{"formula": "RhPt3Ge4", "sg": "Pm, monoclinic", "xc": "r2SCAN", "interband ε2 (3 eV)": 17, "interband ε2 (5 eV)": 12}
{"formula": "Sc4Cu2AgZn", "sg": "R-3m, rhombohedral", "xc": "r2SCAN", "remark": "metallic, and in good metals electrons carry most of the heat", "bulk over shear modulus": 2.19, "longitudinal sound speed [km/s]": 5.13, "transverse sound speed [km/s]": 2.73, "mean sound speed [km/s]": 3.05, "Debye temperature [K]": 346, "minimum lattice thermal conductivity [W/(m K)]": 0.85}
{"formula": "Sc2Ru3Si", "sg": "P6_3/mmc, hexagonal", "xc": "r2SCAN", "mean Bader basin volume (Sc) [Å³]": 10.7, "mean Bader basin volume (Ru) [Å³]": 19.7, "mean Bader basin volume (Si) [Å³]": 14.5}
{"formula": "YMg3Ag4", "sg": "P4/mmm", "xc": "r2SCAN", "volume [Å³ per atom]": 20}
{"formula": "PtAgTlH6", "sg": "P312, trigonal", "xc": "HSE06", "theoretical band gap [eV]": 1.5}
{"formula": "NiV3O8", "sg": "P1, triclinic", "xc": "r²SCAN+U", "site moments (Ni) [μB]": 1.66}
{"formula": "Ti2FeRh5", "sg": "Pbam", "xc": "r2SCAN", "electrons per atom (filled shells, Ti 3d)": 2.7, "band centre from the Fermi level (filled shells, Ti 3d) [eV]": -2.65, "electrons per atom (filled shells, Fe 3d)": 6.4, "band centre from the Fermi level (filled shells, Fe 3d) [eV]": -3.77, "electrons per atom (filled shells, Rh 4d)": 8.3, "band centre from the Fermi level (filled shells, Rh 4d) [eV]": -2.94}
{"formula": "K2Ti(IO3)6", "sg": "R-3, rhombohedral", "xc": "r2SCAN", "energy of formation [eV per atom]": -0.9}
{"formula": "Na2HfS3", "sg": "C2/m, monoclinic", "xc": "r2SCAN", "energy above hull [meV/atom]": 0.0, "cohesive energy [eV/atom]": 4.62, "density [g/cm³]": 4.28, "formation energy with spin-orbit coupling [eV/atom]": -1.719}
{"formula": "Ba3CaTiWO9", "sg": "P63mc", "xc": "r²SCAN shifted to the HSE06 gap", "onset of direct absorption at 1 per μm [eV]": 4.64, "theoretical onset above band gap [eV]": 0.22, "onset of direct absorption at 10 per μm [eV]": 5.05, "direct absorption at 589 nm [per μm]": 0.00, "efficiency of an ideal solar cell 0.5 μm thick by direct absorption [%]": 0.0}
{"formula": "CaAgZnF6", "sg": "P4_2nm, tetragonal", "xc": "HSE06", "theoretical band gap [eV]": 2.5}
{"formula": "ScTi3", "sg": "Cmcm, orthorhombic", "xc": "r2SCAN", "remark": "metallic, and in good metals electrons carry most of the heat", "electronic thermal conductivity by Wiedemann Franz at 300 K [W/(m K)]": 15, "bulk over shear modulus": 1.85, "longitudinal sound speed [km/s]": 6.32, "transverse sound speed [km/s]": 3.54, "mean sound speed [km/s]": 3.94, "Debye temperature [K]": 441, "minimum lattice thermal conductivity [W/(m K)]": 1.1}